- beta-NaFeO2-type lithium indium diselenide, (010) surface, atoms: as cut: r2SCAN+rVV10 semilocal ionisation potential IP = E_vac − E_V 5.65 eV, EA (semi-local DFT) 3.48 eV
- Cs₂Cd₂S₃ in C2/m, No. 12, (010) surface, atoms: as cut: r2SCAN+rVV10 semilocal ionisation potential IP = E_vac − E_V 4.51 eV, EA (semi-local DFT) 2.58 eV
- K₂Cu₂GeSe₄ in Ibam, No. 72, (110) surface: r2SCAN+rVV10 (remark: about 0.5 eV more on a face of like energy) semilocal ionisation potential IP = E_vac − E_V 3.95 eV, EA (semi-local DFT) 3.00 eV
- barium thiosilicate in Pnma, No. 62, (010) surface: r2SCAN+rVV10 semilocal ionisation potential IP = E_vac − E_V 5.90 eV, EA (semi-local DFT) 2.39 eV
- LaCrO3 in Pnma, (101) surface: r2SCAN+rVV10 semilocal ionisation potential IP = E_vac − E_V 2.95 eV, EA (semi-local DFT) 0.49 eV
- CuMnGaS3 in C2221, (101) surface, against: InP: r2SCAN+rVV10 semilocal ionisation potential IP = E_vac − E_V 5.64 eV, EA (semi-local DFT) 3.94 eV
- SrCaGe in Pnma, No. 62, (010) surface: r2SCAN+rVV10 semilocal ionisation potential IP = E_vac − E_V 3.16 eV, EA (semi-local DFT) 2.45 eV
- Bi2S3 in Pnma, (100) surface: r2SCAN+rVV10 semilocal ionisation potential IP = E_vac − E_V 5.75 eV, EA (semi-local DFT) 4.24 eV
- Mg₂MnWO₆ in R3, No. 146, (10-10) surface: r2SCAN+U+rVV10 semilocal ionisation potential IP = E_vac − E_V 4.77 eV, EA (semi-local DFT) 2.40 eV
- scheelite zirconium germanate, (112) surface: DFT-r2SCAN semilocal ionisation potential IP = E_vac − E_V 8.42 eV, EA (semi-local DFT) 3.83 eV
- NaGeSbO₅ in C2/c, No. 15, (100) surface: r2SCAN+rVV10 (remark: about 0.8 eV more on a face of like energy) semilocal ionisation potential IP = E_vac − E_V 7.63 eV, EA (semi-local DFT) 4.54 eV
- Bi₃InTa₄O₁₆ in P2, No. 3, (100) surface, against: CdTe: r2SCAN+rVV10 semilocal ionisation potential IP = E_vac − E_V 5.39 eV, EA (semi-local DFT) 2.17 eV
- ZnGa₂GeN₄ in Pmn2₁, No. 31, (110) surface, against: water: r2SCAN+rVV10 semilocal ionisation potential IP = E_vac − E_V 6.04 eV, EA (semi-local DFT) 3.76 eV
- Na₃Mg₂SbS₆ in C2/m, No. 12, (10-1) surface: r2SCAN+rVV10 semilocal ionisation potential IP = E_vac − E_V 5.78 eV, EA (semi-local DFT) 4.36 eV
- LiBiS₂ in R-3m, No. 166, (10-14) surface, atoms: as cut: r2SCAN+rVV10 semilocal ionisation potential IP = E_vac − E_V 5.01 eV, EA (semi-local DFT) 3.29 eV
- K3Tl(TeO3)2 in P3, (10-10) surface: r2SCAN+rVV10 (remark: from the mean of two faces 0.4 eV apart; a learned potential puts a cut that couldn't be used 0.05 J/m² lower) semilocal ionisation potential IP = E_vac − E_V 4.97 eV, EA (semi-local DFT) 1.81 eV
- potassium tetrafluoroaluminate in P2₁/m, No. 11, (100) surface, atoms: as cut: r2SCAN+rVV10 semilocal ionisation potential IP = E_vac − E_V 5.13 eV, EA (semi-local DFT) -2.87 eV
- BaAl2O4 in P6322, (0001) surface, atoms: as cut: r2SCAN+rVV10 (remark: from the mean of two faces 1.3 eV apart) semilocal ionisation potential IP = E_vac − E_V 4.72 eV, EA (semi-local DFT) 0.30 eV
- Sc2TeSe2 in Fddd, (013) surface: r2SCAN+rVV10 (remark: about 0.3 eV more on a face of like energy) semilocal ionisation potential IP = E_vac − E_V 4.87 eV, EA (semi-local DFT) 4.73 eV
- Ba₃Al₃N₅ in P-1, No. 2, (001) surface, atoms: as cut: r2SCAN+rVV10 semilocal ionisation potential IP = E_vac − E_V 4.73 eV, EA (semi-local DFT) 2.67 eV
- ZnC₄N₂H₁₄Cl₄ in P2₁/c, No. 14, (001) surface: r2SCAN+rVV10 (remark: the crystal distorts in a learned potential) semilocal ionisation potential IP = E_vac − E_V 7.31 eV, EA (semi-local DFT) 2.82 eV
- Ba3Sr4O7 in R-3m, (01-114) surface, atoms: as cut: r2SCAN+rVV10 semilocal ionisation potential IP = E_vac − E_V 4.21 eV, EA (semi-local DFT) 1.20 eV
- RaNbO₂N in P4/mmm, No. 123, (100) surface, atoms: as cut: r2SCAN+rVV10 semilocal ionisation potential IP = E_vac − E_V 2.82 eV, EA (semi-local DFT) 2.57 eV
- LiCuSe₂ in P2₁/c, No. 14, (010) surface: r2SCAN+rVV10 (remark: about 0.8 eV more on a face of like energy) semilocal ionisation potential IP = E_vac − E_V 4.35 eV, EA (semi-local DFT) 3.90 eV
- Sc₃GaO₆ in Ia-3, No. 206, (111) surface: r2SCAN+rVV10 semilocal ionisation potential IP = E_vac − E_V 6.80 eV, EA (semi-local DFT) 3.54 eV
- double perovskite cesium sodium scandium chloride in Fm-3m, No. 225, (111) surface, atoms: as cut, against: water: r2SCAN+rVV10 semilocal ionisation potential IP = E_vac − E_V 5.47 eV, EA (semi-local DFT) 1.07 eV, driving force for photocatalytic hydrogen evolution at pH 7 (semilocal DFT) 2.96 eV, semilocal DFT driving force for water oxidation at pH 7 0.21 eV, semilocal min(HER margin, OER margin) at pH = 7 0.21 eV
- Ga2Si2O7 in C2/c, (11-1) surface: r2SCAN+rVV10 (remark: about 0.3 eV more on a face of like energy) semilocal ionisation potential IP = E_vac − E_V 8.43 eV, EA (semi-local DFT) 3.65 eV
- spinel zinc gallate in Fd-3m, No. 227, (100) surface: DFT-r2SCAN semilocal ionisation potential IP = E_vac − E_V 6.82 eV, EA (semi-local DFT) 3.58 eV
- Ba₄SnS₅ in R-3m, No. 166, (10-110) surface: r2SCAN+rVV10 (remark: the crystal distorts in a learned potential) semilocal ionisation potential IP = E_vac − E_V 3.93 eV, EA (semi-local DFT) 2.32 eV
- kesterite Cu₂BeSnS₄, (102) surface: r2SCAN+rVV10 semilocal ionisation potential IP = E_vac − E_V 5.61 eV, EA (semi-local DFT) 4.70 eV
- cubic BaZrO3 in Pm-3m, (100) surface: r2SCAN+rVV10 (remark: from the mean of two faces 1.6 eV apart) semilocal ionisation potential IP = E_vac − E_V 4.86 eV, EA (semi-local DFT) 1.13 eV
- ScGeTe₃ in R-3, No. 148, (11-20) surface: r2SCAN+rVV10 semilocal ionisation potential IP = E_vac − E_V 5.70 eV, EA (semi-local DFT) 5.00 eV